{"formula": "bare Ru(0001) versus α-cristobalite SiO2(101) with 4.9 NH2 per nm²", "case": "initial uptake of bis(cyclopentadienyl)ruthenium with no inhibitor, precursor at 10 Pa", "xc": "transition-state theory on optB88-vdW//r²SCAN+rVV10 (no better than guessing on published processes)", "remark": "r2SCAN+rVV10 missed its lab check on sticking probabilities; first steps on ideal surfaces, not a film's selectivity; the slab has a lower form; this approach missed its lab check on selectivity; uptake on Ru(0001) may be too high; uptake on aminated cristobalite may be too high", "log10 of the uptake rate on Ru(0001) over that on aminated cristobalite (150 °C)": 22.7, "log10 of the uptake rate on Ru(0001) over that on aminated cristobalite (250 °C)": 18.5, "log10 of the uptake rate on Ru(0001) over that on aminated cristobalite (350 °C)": 16.0}